Simulation summary

r2SCAN meta-GGA run on WC (P-6m2), He diffusing interstitially, He adjacent to 1 C and 2 W at the highest saddle of the three-dimensional diffusion path, with host C shifted out of lattice positions finished: energy ħω of the lower of the two He modes transverse to the diffusion path (frozen lattice) = 93 meV, higher He vibrational frequency ħω normal to the jump path in a rigid host lattice = 142 meV